When a nanosheet of HfS₂ (hafnium sulfide) (in-plane uniaxial ε = +0.75%, ⊥ shortest lattice translation) is calculated with PBE, the electron affinity (EA) is 5.11 eV.
When a sheet of GeBiSbTe4 is calculated with rSCAN (remark: doubtful), the electron affinity (EA) is 4.90 eV.
When a nanosheet of AsSbSeTe₂ is calculated with r²SCAN, the electron affinity (EA) is 4.18 eV.
When a nanosheet of ZrS₂ (zirconium sulfide) (using the SnS₂ cell parameters) is calculated with PBE, the electron affinity (EA) is 5.25 eV.